Simulation summary

r2SCAN+rVV10 gives hydroxylated monoclinic ZrO2(001), with 7.5 bridging OH per nm², after adsorbing 0.9 HF per nm² (1.07 nm² cell) (remark: from a provisional projection) a mean F-Zr ICOHP for added F bonded to 1 Zr of -5.35 eV and an ICOBI-derived mean bond order of F–Zr bonds formed by added F having 1 Zr in the first coordination shell of 0.64.